- La6BiSbO6 (Cm): DFT (r2SCAN) (remark: doubtful) hole mass (harmonic mean over directions) 0.351 m_e
- HfZrTiPtS8 (P2/m): DFT (LDA) (remark: doubtful: the gap is so narrow that the bands may be inverted) hole mass (harmonic mean over directions) 0.293 m_e
- InGaWO6 (P-31c): SCAN+rVV10 (remark: doubtful) hole mass (harmonic mean over directions) 2.248 m_e
- boron nitride (No. 187), [1-100] axis strained uniaxially by +3%: hybrid DFT (HSE06) (remark: doubtful) hole mass (harmonic mean over directions) 1.208 m_e